First-principles data

Task: estimate the HSE06 hybrid DFT result for an Al dopant on a Pb site in PbPd2Sc2 in P4/mbm (1 of 6 replaced).
Answer: density of states within about 0.4 eV of the Fermi level 0.436 states/eV per atom

Q: What does r2SCAN meta-GGA give for a neutral Al vacancy (site 2 of 2) in In2Al3Sb5 in I-4m2 (30-atom cell)?
A: The calculated widest gap near the Fermi level is 0.888 eV and the calculated gap between filled and empty levels is 0.000 eV.

Task: estimate the SevenNet-l3i5+D3(BJ) (machine-learned potential) result for GaInTeS5 in P1.
Answer: volume 25.8 Å³ per atom

Task: estimate the DFT (PBEsol) result for a (11-20)-oriented surface of ordered Ag3In0.5Al0.5 in R-3 (3.8 Å thick layer).
Answer: work function 4.42 eV